DFT results

We ran BLYP on RhNaKRbH<sub>6</sub> (P3m1, #156) and found that its E<sub>form</sub> is -0.36 eV/atom.
We ran MS2 on InBSb<sub>2</sub> (C222, #21) (remark: doubtful: it includes the strain energy of another functional's geometry) and found that its E<sub>form</sub> is 0.53 eV/atom.
When AlZn<sub>2</sub>LiSe<sub>4</sub> (I-42m, #121) is calculated with DFT-HSE06, the E<sub>form</sub> is -1.05 eV/atom.
When MoCaBa<sub>2</sub>O<sub>6</sub> (C2/m, #12) is calculated with DFT-HSE06, the E<sub>form</sub> is -2.72 eV/atom.
We ran AM05 on RuWTaTi (P4mm, #99) and found that its E<sub>form</sub> is -0.32 eV/atom.
We ran DFT-HSE06 on In<sub>2</sub>Co (P4/mmm, #123) and found that its E<sub>form</sub> is 0.20 eV/atom.
We ran DFT-HSE06 on HfAu (P4/nmm) and found that its E<sub>form</sub> is -0.56 eV/atom.
When Cd<sub>2</sub>Pb<sub>3</sub>SeTe<sub>4</sub> (R-3m, #166) is calculated with optB88-vdW, the E<sub>form</sub> is -0.41 eV/atom.
When AlIn<sub>2</sub>ScN<sub>4</sub> (P2/m, #10) is calculated with DFT-HSE06 (remark: doubtful: it includes the strain energy of another functional's geometry), the E<sub>form</sub> is -0.63 eV/atom.
We ran DFT-r2SCAN on B3GaP4 (P3m1) and found that its E<sub>form</sub> is -0.27 eV/atom.
When In<sub>4</sub>CdP<sub>4</sub>Se (R3m, #160) is calculated with DFT-PBEsol, the E<sub>form</sub> is -0.27 eV/atom.
When Hf<sub>2</sub>ZrCaO<sub>7</sub> (C2, #5) is calculated with SOGGA (remark: doubtful: it includes the strain energy of another functional's geometry), the E<sub>form</sub> is -3.35 eV/atom.
When Zn<sub>2</sub>CdMg<sub>2</sub>O<sub>5</sub> (I-4m2, #119) is calculated with MS-PBEl, the E<sub>form</sub> is -1.74 eV/atom.
When CaPtAl2 (R3m) is calculated with DFT-PBEsol, the E<sub>form</sub> is -0.76 eV/atom.
We ran DFT-r2SCAN on AgCu<sub>2</sub>Ni<sub>9</sub> (C2/m, #12) and found that its E<sub>form</sub> is 0.10 eV/atom.
When PtRbF<sub>6</sub> (R-3m, #166) is calculated with r²SCAN+D3(BJ)+SOC, the E<sub>form</sub> is -1.97 eV/atom.
We ran DFT (LDA) on Al<sub>2</sub>NbMo (P4/mmm, #123) and found that its E<sub>form</sub> is -0.19 eV/atom.
When Sn<sub>3</sub>SSe<sub>5</sub> (P3m1, #156) is calculated with HSE06+D3(BJ), the E<sub>form</sub> is -0.47 eV/atom.
When Li<sub>2</sub>NaF<sub>3</sub> (I4/mmm, #139) is calculated with DFT-PBEsol, the E<sub>form</sub> is -2.77 eV/atom.
We ran DFT-HSE06 on Zr<sub>2</sub>HfSiO<sub>8</sub> (P-42m, #111) (remark: doubtful: it includes the strain energy of another functional's geometry) and found that its E<sub>form</sub> is -3.46 eV/atom.
When InGa3AlN5 (R3m) is calculated with PET-OMAD-S (machine-learned potential), the E<sub>form</sub> is -0.61 eV/atom.
We ran r²SCAN-L on NbTaN (P4/nmm, #129) and found that its E<sub>form</sub> is -0.78 eV/atom.
When BiCrO<sub>4</sub> (C2/c, #15) is calculated with DFT-PBEsol (remark: doubtful: it relaxed to a cell whose proportions differ from the given one's by over 8%), the E<sub>form</sub> is -1.63 eV/atom.
We ran r²SCAN+D3(BJ)-ATM on Al<sub>2</sub>GaLuS<sub>6</sub> (R3m, #160) (remark: doubtful: it includes the strain energy of another functional's geometry) and found that its E<sub>form</sub> is -1.43 eV/atom.
We ran OFR2 on NbCrBa<sub>2</sub>SO<sub>5</sub> (I4mm, #107) (remark: not the ground state) and found that its E<sub>form</sub> is -2.54 eV/atom.
We ran PBEsol+D3 on SnCdCs<sub>2</sub>Cl<sub>6</sub> (Fm-3m, #225) and found that its E<sub>form</sub> is -1.65 eV/atom.
When CdCaNH (P6<sub>3</sub>mc, #186) is calculated with PBEsol+D3(BJ)-ATM, the E<sub>form</sub> is -0.44 eV/atom.
When CaBa<sub>2</sub>S<sub>3</sub> (P-3m1, #164) is calculated with DFT (LDA), the E<sub>form</sub> is -2.22 eV/atom.
We ran DFT-PBEsol on Pb<sub>2</sub>Cd<sub>3</sub>MgO<sub>8</sub> (R-3m, #166) and found that its E<sub>form</sub> is -1.20 eV/atom.
We ran PET-OMat-S (machine-learned potential) on Hf3Ag2AuZn6 (Immm) and found that its E<sub>form</sub> is -0.13 eV/atom.
When Ti<sub>4</sub>BN<sub>3</sub> (Pm-3m, #221) is calculated with PET-MAD-S 1.6 (machine-learned potential), the E<sub>form</sub> is -1.67 eV/atom.
When Cd<sub>6</sub>Te<sub>5</sub>Se (Cm, #8) is calculated with PET-OMat-S (machine-learned potential), the E<sub>form</sub> is -0.48 eV/atom.